{"compound": "amorphous HfO2 with 6.7 OH per nm²", "system": "reaction [C4H9S]* + ZrCp(NMe2)3 → NMe2* + [C4H9S]Zr(C5H5)(NMe2)2 (ZrCp(NMe2)3 = (cyclopentadienyl)tris(dimethylamido)zirconium) at a full inhibitor layer of butanethiol (bound by BuSH + OH* → C4H9S* + H2O; 3.3 per nm²), less one molecule per cell,, 1.19 nm² cell, gas at 10 Pa", "method": "transition-state theory on HSE06-D3(BJ)//r2SCAN+rVV10", "remark": "not checked against measurements; in the adsorbed product the ligand only bridges to the surface; no saddle was found; one patch of a glass that a learned potential made; the products lie above the transition state; with estimated vibrations", "log10 of the net rate per site in s⁻¹ at 150 °C, for this reaction in the absence of competing ones": -11.6, "log10 of the net rate per site in s⁻¹ at 250 °C, for this reaction in the absence of competing ones": -9.8, "log10 of the net rate per site in s⁻¹ at 350 °C, for this reaction in the absence of competing ones": -7.7}
{"compound": "Si(100)-(2×1) with two Cl per dimer, one on each dimer atom", "system": "reaction MoCl5 → MoCl4(Cl)* + Cl* (in which the surface's Si-Cl bond parts, with what it took from the surface in brackets), 1.18 nm² slab cell, gas phase at 10 Pa", "method": "transition-state theory on r2SCAN+rVV10", "remark": "this method missed its lab check on sticking probabilities; the product can fall back, so it assumes a further step that takes 1 s", "log10 of the net rate per site in s⁻¹ at 150 °C, for this reaction in the absence of competing ones": -9.6, "log10 of the net rate per site in s⁻¹ at 250 °C, for this reaction in the absence of competing ones": -10.2, "log10 of the net rate per site in s⁻¹ at 350 °C, for this reaction in the absence of competing ones": -10.6, "log10 of the net rate per site in s⁻¹ at 450 °C, for this reaction in the absence of competing ones": -10.9}
{"compound": "clean TiN (100) facet", "system": "reaction [C4H9S]* + Ru(acac)2(CO)2 → [C4H9S]Ru(acac)2(CO)* + CO (Ru(acac)2(CO)2 = bis(acetylacetonato)dicarbonylruthenium) at a full inhibitor layer of butanethiol (bound by BuSH → C4H9S* + ½ H2; 5.6 per nm²), 1.78 nm² slab cell, gas phase at 10 Pa", "method": "transition-state theory on rev-vdW-DF2//r2SCAN+rVV10", "remark": "not checked against measurements; from a constrained structure, not a true saddle; the final products' energy is unknown; the reference layer relaxed to a lower form; with estimated vibrations", "log10 of the net rate per site in s⁻¹ at 150 °C, for this reaction in the absence of competing ones": -84.0, "log10 of the net rate per site in s⁻¹ at 250 °C, for this reaction in the absence of competing ones": -68.9, "log10 of the net rate per site in s⁻¹ at 350 °C, for this reaction in the absence of competing ones": -58.7}
{"compound": "methylated amorphous SiO2 (a model of SiOCH), with 2.8 Si-CH3 and 1.4 OH per nm², carrying the product of O-H* + CoCp(CO)2 → O-Co(CO)2* + CpH", "system": "reaction Co(CO)2* + H2 → CoH(CO)2* + H* (with that H on an atom that held the fragment), 1.45 nm² slab cell, gas phase at 10 Pa", "method": "transition-state theory on HSE06-D3(BJ)//r2SCAN+rVV10", "remark": "not checked against measurements; a structure isn't fully relaxed; one patch of a glass that a learned potential made; the product can fall back, so it assumes a further step that takes 1 s; the slab may have a lower form; with estimated vibrations", "log10 of the net rate per site in s⁻¹ at 150 °C, for this reaction in the absence of competing ones": -9.8, "log10 of the net rate per site in s⁻¹ at 250 °C, for this reaction in the absence of competing ones": -10.0, "log10 of the net rate per site in s⁻¹ at 350 °C, for this reaction in the absence of competing ones": -10.2, "log10 of the net rate per site in s⁻¹ at 450 °C, for this reaction in the absence of competing ones": -10.4}
{"compound": "model of the native oxide film on cobalt, wurtzite CoO(0001) with bridging OH at a surface density of 5.7 nm⁻²", "system": "reaction Ru(tmm)(CO)3 → C7H5O3Ru* + H* (by C-H scission; Ru(tmm)(CO)3 = tricarbonyl(trimethylenemethane)ruthenium) at a full inhibitor layer of butanethiol (bound by BuSH + OH* → C4H9S* + H2O; 5.7 per nm²), 1.40 nm² slab cell, gas phase at 10 Pa", "method": "transition-state theory on rev-vdW-DF2//r2SCAN+rVV10", "remark": "not checked against measurements; a structure isn't fully relaxed; from a constrained structure, not a true saddle; the final products' energy is unknown; this method nearly closes the oxide's gap; with estimated vibrations", "log10 of the net rate per site in s⁻¹ at 150 °C, for this reaction in the absence of competing ones": -75.0, "log10 of the net rate per site in s⁻¹ at 250 °C, for this reaction in the absence of competing ones": -60.8, "log10 of the net rate per site in s⁻¹ at 350 °C, for this reaction in the absence of competing ones": -51.1}
{"compound": "bare cubic TaN(100), distorted", "system": "reaction MoO2Cl2 → MoOCl2* + O* at a full inhibitor layer of aniline (bound by aniline → C6H6N* + ½ H2; 3.9 per nm²), 1.54 nm² cell, gas at 10 Pa", "method": "transition-state theory on r2SCAN+rVV10", "remark": "not checked against measurements; from a constrained structure, not a true saddle; its electronic state is in doubt; other bonds change too; the adsorbed precursor is ionized, so this holds only at about one per cell; the ideal slab's distortion is peculiar to this cell; with estimated vibrations", "log10 of the net rate per site in s⁻¹ at 250 °C, for this reaction in the absence of competing ones": 4.2, "log10 of the net rate per site in s⁻¹ at 400 °C, for this reaction in the absence of competing ones": 4.1, "log10 of the net rate per site in s⁻¹ at 550 °C, for this reaction in the absence of competing ones": 3.6}
{"compound": "hydroxylated rutile SnO2(110), with 4.7 terminal OH and 4.7 bridging OH per nm²", "system": "reaction O-[C3H9Si]* + MoO2Cl2 → O-MoOCl2(O[C3H9Si])* at a full inhibitor layer of (dimethylamino)trimethylsilane (bound by SiMe3(NMe2) + H* → SiC3H9* + C2H7N; 2.3 per nm²), less one molecule per cell,, 1.29 nm² cell, gas at 10 Pa", "method": "transition-state theory on rev-vdW-DF2//r2SCAN+rVV10", "remark": "not checked against measurements; a structure isn't fully relaxed; from a constrained structure, not a true saddle; sensitive to the slab's thickness; the product can fall back, so it assumes a further step that takes 1 s; with estimated vibrations", "log10 of the net rate per site in s⁻¹ at 250 °C, for this reaction in the absence of competing ones": -11.6, "log10 of the net rate per site in s⁻¹ at 400 °C, for this reaction in the absence of competing ones": -9.7, "log10 of the net rate per site in s⁻¹ at 550 °C, for this reaction in the absence of competing ones": -10.3}
{"compound": "clean tungsten (110) surface", "system": "reaction C3H9Si* → CH3* + C2H6Si* at a full inhibitor layer of chlorotrimethylsilane (bound by SiMe3Cl → SiC3H9* + Cl*; 2.0 per nm²), lateral cell area: 1.48 nm²", "method": "transition-state theory on r2SCAN+rVV10", "remark": "this method missed its lab check on layers' densities and losses; faster ways of decomposing weren't searched; the product can fall back, so it assumes a further step that takes 1 s; the products may lie far above their lowest places; with estimated vibrations", "log10 of the net rate per site in s⁻¹ at 150 °C, for this reaction in the absence of competing ones": -5.5, "log10 of the net rate per site in s⁻¹ at 250 °C, for this reaction in the absence of competing ones": -4.5, "log10 of the net rate per site in s⁻¹ at 350 °C, for this reaction in the absence of competing ones": -3.8, "log10 of the net rate per site in s⁻¹ at 450 °C, for this reaction in the absence of competing ones": -3.4}